| Compound | Space group | Case | Method | Remark | Result |
|---|---|---|---|---|---|
| m-zirconium(IV) oxide | - | pair made of a N substitutional on O and a Nb substitutional on Zr, charge -1, spin 1/2, on the O site with 4 Zr at a mean 2.21 Å, about C1 symmetry, nucleus: O with 3 Zr at 2.16 to 2.26 Å and 1 Nb at 2.20 Å, 2.2 Å from the atom with the most spin | DD-PBE0 on HSE06 geometries | - | ¹⁷O A_iso -0.19 MHz; ¹⁷O anisotropic hfi parameter (A∥ − a)/2 -3.76 MHz; electric quadrupole interaction constant eQV_zz/h of O-17 -1.05 MHz; Voronoi spin population of the atom 0.036 electrons |
| monoclinic hafnium(IV) oxide | P2_1/c, No. 14 | pair made of a Lu substitutional on Hf and a Nb substitutional on Hf, charge +1, spin 1/2, about C1 symmetry, nucleus: O with 3 Hf at 2.03 to 2.16 Å, 2.74 Å from the atom with the most spin | hybrid DFT (HSE06) | - | ¹⁷O A_iso -10.3 MHz; ¹⁷O anisotropic hfi parameter (A∥ − a)/2 -10.7 MHz; electric quadrupole interaction constant eQV_zz/h of O-17 -1.34 MHz; quadrupolar asymmetry parameter η_Q 0.76; Voronoi spin population of the atom 0.061 electrons; net s-electron spin within the atom's projector augmented-wave sphere 0.002 electrons |
| α-quartz silicon(IV) oxide | - | Tc substitutional on Si, charge -1, spin 2, about C2 symmetry, nucleus: O with 2 Si at 1.60 to 1.61 Å, 3.98 Å from the atom with the most spin, mean of 2 alike | r2SCAN on HSE06 geometries | in a test radical the isotropic part was over 25% off the all-electron value | ¹⁷O A_iso -0.91 MHz; ¹⁷O anisotropic hfi parameter (A∥ − a)/2 -0.23 MHz |
| ordered Hf0.5Zr0.5O2 | Pc, No. 7 | pair made of an Al substitutional on Zr and an Y substitutional on Zr, polar orthorhombic phase, Hf and Zr in alternate (001) planes, charge -1, spin 1/2, about C1 symmetry, nucleus: O with 1 Al at 1.91 Å, 1 Hf at 2.30 Å and 1 Y at 2.58 Å, with the most spin | PBEsol on HSE06 geometries | this charge is never the stable one | ¹⁷O A_iso -29.8 MHz; ¹⁷O anisotropic hfi parameter (A∥ − a)/2 -88.2 MHz; electric quadrupole interaction constant eQV_zz/h of O-17 -8.72 MHz; Voronoi spin population of the atom 0.587 electrons |
| sapphire (aluminum(III) oxide) | - | pair made of a Cl substitutional on O and a Ge substitutional on Al, charge +1, spin 1/2, about C1 symmetry, nucleus: O with 3 Al at 1.85 to 2.01 Å and 1 Ge at 2.18 Å, 2.18 Å from the atom with the most spin | hybrid DFT (HSE06) | this charge is never the stable one | ¹⁷O A_iso -52.4 MHz; ¹⁷O anisotropic hfi parameter (A∥ − a)/2 -12.1 MHz; Voronoi spin population of the atom 0.073 electrons; net s-electron spin within the atom's projector augmented-wave sphere 0.006 electrons; PAW-sphere p spin population of the atom 0.057 electrons |
| alpha-quartz germanium(IV) oxide | P3_121, No. 152 | pair made of an Al substitutional on Ge and a F substitutional on O, charge +1, spin 1/2, about C1 symmetry, nucleus: O with 1 Al at 1.69 Å and 1 Ge at 1.73 Å, 2.76 Å from the atom with the most spin | r2SCAN on HSE06 geometries | HSE06, which gave the structure, may spread the hole too far; in a test radical the isotropic part was over 25% off the all-electron value | ¹⁷O A_iso -16.5 MHz; ¹⁷O anisotropic hfi parameter (A∥ − a)/2 -21.4 MHz |
| beta-gallium sesquioxide | C2/m, No. 12 | pair made of an Al substitutional on Ga and a Mg substitutional on Ga, charge +1, spin 1, on the Ga site with 6 O at a mean 2.00 Å and the Ga site with 6 O at a mean 2.00 Å, about C1 symmetry, nucleus: O with 2 Ga at 1.92 to 2.11 Å and 1 Mg at 2.14 Å, with the most spin | PBEsol on HSE06 geometries | - | ¹⁷O A_iso -11.5 MHz; ¹⁷O anisotropic hfi parameter (A∥ − a)/2 -41.0 MHz; electric quadrupole interaction constant eQV_zz/h of O-17 -7.01 MHz; Voronoi spin population of the atom 0.564 electrons |
| wurtzite ZnO | P63mc | Tc on Zn's site, charge +3, spin 1, about C3v symmetry, nucleus: O with 1 Tc at 1.98 Å and 3 Zn at 2.09 Å, 1.98 Å from the atom with the most spin | r2SCAN on HSE06 geometries | in a test radical the isotropic part was over 25% off the all-electron value | ¹⁷O A_iso -8.62 MHz; ¹⁷O anisotropic hfi parameter (A∥ − a)/2 4.61 MHz |
| HfSiO4 (hafnium(IV) silicate) | I4_1/amd, No. 141 | pair made of an Al substitutional on Si and a N substitutional on O, charge +3, spin 1/2, about C1 symmetry, nucleus: O with 1 Si at 1.63 Å and 2 Hf at 2.14 to 2.22 Å, 3.14 Å from the atom with the most spin | DD-PBE0 on HSE06 geometries | - | ¹⁷O A_iso -1.35 MHz; ¹⁷O anisotropic hfi parameter (A∥ − a)/2 -0.99 MHz; electric quadrupole interaction constant eQV_zz/h of O-17 -2.44 MHz; Voronoi spin population of the atom 0.005 electrons |